Calculated properties

We ran r2SCAN on orthorhombic VB3C (Pmn21) (ISPIN = 1) and found that its volume is 7.4 Å³/atom. When orthorhombic K2PdI2Br4 (Imm2) is calculated with r2SCAN+rVV10, the volume is 32.2 Å³/atom. When CrMn2FeP4 (Cc) is calculated with r2SCAN, the volume is 12.2 Å³/atom. When G-phase Ti6Ni16Ge7 is calculated with r2SCAN, the volume is 12.4 Å³/atom.